First-principles data

TiRuW2N4 (space group Pmm2); DFT-HSE06; density of states within about 0.2 eV of the Fermi level 0.316 states/eV per atom
Zr2Cu2GeSiSb2 (space group P-4m2); DFT-HSE06; density of states within about 0.2 eV of the Fermi level 0.123 states/eV per atom
scandium silver oxide ScAgO (space group P4/nmm); PBEsol+SOC; density of states within about 0.2 eV of the Fermi level 0.234 states/eV per atom
Cr-Rh compound CrRh4 (space group I4/m), -1% strain applied along the [100] axis; rev-vdW-DF2; density of states within about 0.2 eV of the Fermi level 1.129 states/eV per atom; spin polarisation near the Fermi level 17.31 %; largest spin moment on one atom 1.879 μB
Zr3IrZnNiAl3 (space group P-6); DFT (LDA); density of states within about 0.2 eV of the Fermi level 0.406 states/eV per atom
La2Au3Sb (space group Pmm2); DFT-PBEsol; density of states within about 0.2 eV of the Fermi level 0.553 states/eV per atom; Drude plasma energy (mean over directions) 3.505 eV; resistivity times mean free path, ρλ (mean over directions) 18.57 10⁻¹⁶ Ω m²
SrHg2Al2 (space group I4/mmm); r2SCAN+rVV10; density of states within about 0.2 eV of the Fermi level 0.333 states/eV per atom
Hf-Ir-Cu compound HfIrCu (space group Cmcm), (010) in-plane biaxial strain of +0.8%; AM05; density of states within about 0.2 eV of the Fermi level 0.578 states/eV per atom; energy relative to the unstrained cell 1.675 meV/atom; mean in-plane stress, positive in tension 2.247 GPa